Simulation summary

compound	system	theory	remark	pKa at 25 °C
the aqueous equilibrium [Sc(HO2)(H2O)5]²⁺ ⇌ [Sc(HO2)(OH)(H2O)4]⁺ + H⁺	ligand, in any protonation state: peroxide	r2SCAN-D4/SMD//B3LYP-D4 with 12 explicit outer waters	the same calculation in ωB97M-V/SMD missed its lab check; the method's mean absolute error on like measurements is 2.6 log units	0.3
deprotonation of [Ge(C<sub>2</sub>O<sub>4</sub>)(OH)<sub>2</sub>(H<sub>2</sub>O)<sub>2</sub>] to [Ge(C<sub>2</sub>O<sub>4</sub>)(OH)<sub>3</sub>(H<sub>2</sub>O)]⁻ and H⁺ in aqueous solution	ligand, in any protonation state: oxalate	ωB97M-V/C-PCM//B3LYP-D4 with no outer waters and a literature proton hydration energy	the same calculation in ωB97M-V/SMD missed its lab check	-6.4